crystal  space group  method  result
Tb2Co3Ga9  Cmcm  r2SCAN  gallium 4p occupation number per atom 2.1; occupied Ga 4p band centre relative to EF -3.69 eV
Mn-Ni compound Mn3Ni  P4/mmm, No. 123  r2SCAN  manganese 3d occupation number per atom 5.6; occupied Mn 3d band centre relative to EF -3.42 eV; nickel 3d occupation number per atom 8.8; occupied Ni 3d band centre relative to EF -2.71 eV
Y-Zn-Ga compound Y3Zn9Ga2  Immm, No. 71  r2SCAN  gallium 4p occupation number per atom 3.3; occupied Ga 4p band centre relative to EF -3.00 eV
Ti2PtP2  P63/mmc  r2SCAN  titanium 3d occupation number per atom 3.0; occupied Ti 3d band centre relative to EF -2.35 eV; platinum 5d occupation number per atom 8.7; occupied Pt 5d band centre relative to EF -5.13 eV; phosphorus 3p occupation number per atom 3.9; occupied P 3p band centre relative to EF -4.68 eV
lisitsynite (KSi2BO6)  -  r2SCAN  potassium 3p occupation number per atom 6.0; mean energy of the filled potassium 3p states measured from the valence band edge -10.93 eV; silicon 3p occupation number per atom 0.9; mean energy of the filled silicon 3p states measured from the valence band edge -4.82 eV; boron 2p occupation number per atom 1.1; mean energy of the filled boron 2p states measured from the valence band edge -5.45 eV
CrMn2AsN  I-42m  r2SCAN  arsenic 4p occupation number per atom 4.2; occupied As 4p band centre relative to EF -4.09 eV; nitrogen 2p occupation number per atom 4.4; occupied N 2p band centre relative to EF -5.64 eV
cesium gold iodide (CsAuI2)  C2/m, No. 12  r2SCAN+rVV10  cesium 5p occupation number per atom 6.0; mean energy of the filled cesium 5p states measured from the valence band edge -7.83 eV; gold 5d occupation number per atom 9.7; mean energy of the filled gold 5d states measured from the valence band edge -2.20 eV; iodine 5p occupation number per atom 5.5; mean energy of the filled iodine 5p states measured from the valence band edge -1.58 eV
EuHCl  P4/nmm  r2SCAN  europium 5d occupation number per atom 1.1; mean energy of the filled europium 5d states measured from the valence band edge -4.89 eV; europium 4f occupation number per atom 7.0; mean energy of the filled europium 4f states measured from the valence band edge -0.11 eV; hydrogen 1s occupation number per atom 1.2; mean energy of the filled hydrogen 1s states measured from the valence band edge -4.03 eV